First-principles data

When tris(methylcyclopentadienyl)yttrium adsorbed on amorphous Si3N4 surface with 4.3 NH2 nm⁻² and 4.3 NH nm⁻² (A = 1.16 nm² per cell) is calculated with r2SCAN+rVV10 (remark: one patch of a glass that a learned potential made; the reference surface relaxed to a lower form; the slab has a lower form), the nearest-neighbour distance from the molecule's Y to surface N is 2.56 Å, the adsorption-induced elongation of the molecule's longest-stretched Y-C bond is 5 % and the net Bader charge on the adsorbed molecule is -0.04 e.